First-principles data

At the DFT-r2SCAN level, the Sc-Ag compound ScAg4 [No. 87] shows a lattice parameter a of 6.599 angstrom, a length of lattice vector c of 4.072 angstrom, a theoretical density of 8.924 g/cc, an average distance from each atom to its closest neighbor of 2.912 angstrom and an average bond length from Sc to its 12 closest atoms of 2.928 angstrom. Experimentally, ScAg4 (I4/m) has a = 6.574, c = 4.069 Å (MoNi4 type (D1a), powder).